Task: estimate the rev-vdW-DF2 result for the reaction SiHCl3(a) → SiCl3(a) + H(a) on δ-Ni2Si(100), Ni termination, b < a < c axis convention (remark: it probably has a faster way to split).
Answer: Si-H separation at the saddle point for the dissociating bond 2.23 Å, absolute value of the transition-state imaginary frequency, frozen slab 232 cm⁻¹, transition-state net Bader charge of the adsorbate -0.20 e and E_ZPE(TS) − E_ZPE(IS) -0.04 eV

Task: estimate the rev-vdW-DF2 result for the SiHCH3* → SiCH3* + H* step on ruthenium/silicon-terminated CsCl-type RuSi(110).
Answer: Si-H separation at the saddle point for the dissociating bond 3.44 Å, absolute value of the transition-state imaginary frequency, frozen slab 490 cm⁻¹, transition-state net Bader charge of the adsorbate 0.42 e and E_ZPE(TS) − E_ZPE(IS) -0.08 eV

Task: estimate the rev-vdW-DF2 result for SiH4* → SiH3* + H* on acac-precovered Ru(0001) (1.9 acac/nm²) (1.59 nm² cell, acac: acetylacetonate).
Answer: Si-H separation at the saddle point for the dissociating bond 2.14 Å, absolute value of the transition-state imaginary frequency, frozen slab 222 cm⁻¹ and transition-state net Bader charge of the adsorbate 0.17 e

Task: estimate the rev-vdW-DF2 result for the dissociation of adsorbed SiHCl into adsorbed SiCl and H on Mo(321).
Answer: Si-H separation at the saddle point for the dissociating bond 1.95 Å, absolute value of the transition-state imaginary frequency, frozen slab 431 cm⁻¹, transition-state net Bader charge of the adsorbate -0.64 e and E_ZPE(TS) − E_ZPE(IS) -0.05 eV